First-principles data

formula & system & method & remark & result \\
\hline
an isolated pair of neutral H and Bi atoms & lowest electronic state found, head-on collision, by centre-of-mass energy & scalar-relativistic CCSD(T) & not checked against measurements; lacks spin-orbit coupling, which matters here & minimum interatomic separation R_min in a collision at 1 eV 1.279 Å; minimum interatomic separation R_min in a collision at 3 eV 1.194 Å; minimum interatomic separation R_min in a collision at 10 eV 1.026 Å; minimum interatomic separation R_min in a collision at 30 eV 0.815 Å; minimum interatomic separation R_min in a collision at 100 eV 0.574 Å \\
isolated neutral Br–Y atom pair & lowest electronic state found, head-on collision, vs. center-of-mass energy & scalar-relativistic ωB97M-V & not checked against measurements & minimum interatomic separation R_min in a collision at 1000 eV 0.626 Å; minimum interatomic separation R_min in a collision at 3000 eV 0.4457 Å \\